First-principles data

LaPd5 [F-43m], on the lattice of LaCu5 by r2SCAN → bulk modulus 292 GPa
Hf2Ti7C6 [P1] by PET-OMAD-S (machine-learned potential) → lowest optical phonon at the zone centre (negative if imaginary) 131.1 cm⁻¹
TiPt3Al5 [Imm2], +3% uniaxial strain along [100] by OFR2 → computed band gap 0.00 eV
CsGeSbBr6 [#149] by G0W0+BSE → binding energy of the lowest direct exciton 1.030 eV, energy of the lowest bright exciton 3.648 eV, refractive index at 589 nm with excitons 2.127
Pb3STeSe [C2/m], -1.2% biaxial strain in the (100) plane by r2SCAN+rVV10 → mean electron mass 0.15 m_e
GaNbO4 [#13] by MACE-MPA-0 (machine-learned potential) → lowest optical phonon at the zone centre (negative if imaginary) 117.7 cm⁻¹
Rh8Fe [#139] by PBEsol → density of states within about 0.2 eV of the Fermi level 1.255 states/eV per atom, spin polarisation near the Fermi level 17.03 %, largest spin moment on one atom 2.475 μB
LaIrSn2 [#63] by r2SCAN → computed band gap 0.00 eV
NiAgCu2In2 [#156] by PBEsol → density of states within about 0.2 eV of the Fermi level 0.301 states/eV per atom, shear modulus (Hill average) 39.48 GPa, Young's modulus (Hill average) 107.0 GPa, elastic constant C11 201.8 GPa, elastic constant C12 109.2 GPa, elastic constant C13 66.32 GPa
Ni3In2 [Fddd] by PBEsol → density of states within about 0.2 eV of the Fermi level 0.652 states/eV per atom
Ti4B3C [#221] by MS2 → density of states within about 0.2 eV of the Fermi level 0.497 states/eV per atom
Cd2Hg2ZnTe5 [#119] by HSE06 → computed smallest direct gap 0.933 eV